First-principles data

r2SCAN+U gives CuSbTeO6 in P-31c a L* of 44, an a* value of 5, a color parameter b* of 7 and a chroma C* of 8. HSE06 gives BaNiRu2O8 in C2/m a calculated Eg^dir of 2.14 eV. r2SCAN+rVV10 gives SrYAuSe3 in P2_1/m an E_hull of 44 meV atom⁻¹, a crystal binding energy relative to isolated atoms of 4.73 eV per atom, a mass per unit volume of 6.60 g/cc and a ΔHf (incl. SOC) of -1.695 eV per atom. r²SCAN predicts that La2FeGe2 in C2/m has an elastic modulus c44 of 46.3 GPa, an elastic modulus c55 of 30.6 GPa, an elastic modulus c66 of 45.5 GPa, an elastic modulus c15 of -8.1 GPa, an elastic modulus c25 of 3.6 GPa and an elastic modulus c35 of 6.5 GPa. r²SCAN predicts that Ho3ScO6 in R-3 (remark: 4f levels left out) has a linear pressure coefficient of Eg of 31.8 meV/GPa, a calculated ∂Eg/∂(ln V) of -5.21 eV, a calculated change in the smallest direct energy gap per unit volumetric strain of -5.21 eV and a hydrostatic bulk modulus of 164 GPa. r²SCAN predicts that Sc2Mo2C3 in C2/m has a heat of formation of -0.48 eV per atom. r2SCAN+rVV10 predicts that SrBiCuTe3 in P2_1/m has a linear pressure coefficient of Eg of 62.1 meV/GPa, a calculated ∂Eg/∂(ln V) of -2.30 eV, a calculated change in the smallest direct energy gap per unit volumetric strain of -2.44 eV and a hydrostatic bulk modulus of 37.1 GPa. r2SCAN+rVV10 gives CaMg2Br6 in C2/m an intralayer electron effective mass of 0.43 mₑ, a conduction-band density-of-states effective mass of 0.45 mₑ, an effective density of states at the conduction band edge at 300 K of 7.7e+18 per cm³, an energy of the next conduction band above the lowest one of 0.31 eV, an effective mass of holes of 1.3 mₑ and an in-plane hole mass of 4.0 mₑ. r2SCAN+rVV10 shifted to the HSE06 gap gives C3H5N3O5Sr in Ima2 a refractive index extrapolated to infinite wavelength of 1.73, an ion-clamped dielectric constant of 2.99, an optical constant n at 589 nm of 1.76, a long-wavelength Δn of 0.291, a 589 nm birefringence of 0.315 and an Abbe number Vd of 41. r²SCAN predicts that SrZrSiO5 in C2/c has a G of 55.8 GPa, an E-modulus of 145 GPa, a Poisson's ratio of 0.30, a mass per unit volume of 4.41 g/cc, a hydrostatic bulk modulus of 113 GPa and a universal anisotropy index A^U of 2.4. r²SCAN predicts that MgZn2-type KAg2 has a worst-axis resistivity scaling figure of merit ρ0 × λ of 22.4 ×10⁻¹⁶ Ω m². r2SCAN+U gives CrSnO2 in P63/mmc a DOS at the Fermi level (SOC included) of 0.09 per eV per atom.